First-principles data

## Lu4S4TeSe (C2/m, #12)
r2SCAN results
effective mass of electrons: 0.37 mₑ

## Ca2Sr2I3Br5 (Cm, #8)
rVV10 results
effective mass of electrons: 0.44 mₑ

## PtNa2I2Br4 (P-1, #2)
rVV10 results
remark: doubtful
effective mass of electrons: 1.36 mₑ

## PbCdTeO6 (P312, #149)
r²SCAN+rVV10 results
effective mass of electrons: 0.22 mₑ

## Mg3HgTe3Se (Pm, #6)
PBEsol results
effective mass of electrons: 0.10 mₑ

## HgAs2 (Pna2_1, #33)
HISS results
effective mass of electrons: 0.14 mₑ

## AuK5O2Te (P4/mmm, #123)
r2SCAN results
effective mass of electrons: 0.92 mₑ

## GdHBr2 (P6_3/mmc, #194)
PBEsol+U+SOC results
effective mass of electrons: 0.97 mₑ

## TiLa2O5 (Cmcm, #63)
PBEsol results
remark: doubtful
effective mass of electrons: 3.08 mₑ

## SnNi2O4 (Fd-3m, #227)
r²SCAN+rVV10 results
remark: not the ground state
effective mass of electrons: 0.33 mₑ

## Cs2CuAuBr6 (I4/mmm)
PBEsol results
remark: doubtful: two programs disagree under PBEsol
effective mass of electrons: 0.28 mₑ

## Sr3SeTe2 (P-3m1, #164)
PBEsol results
effective mass of electrons: 0.34 mₑ

## Sb2S2Se (R3m, #160)
rev-vdW-DF2 results
remark: doubtful: two programs disagree under rev-vdW-DF2
effective mass of electrons: 0.47 mₑ

## LiK3Rb2O2Te (Pmm2, #25)
r²SCAN+D4 results
effective mass of electrons: 0.44 mₑ

## RhSrO6I (P312, #149)
r2SCAN results
effective mass of electrons: 0.95 mₑ

## RbLiHgTe2 (Cmme)
r2SCAN results
effective mass of electrons: 0.38 mₑ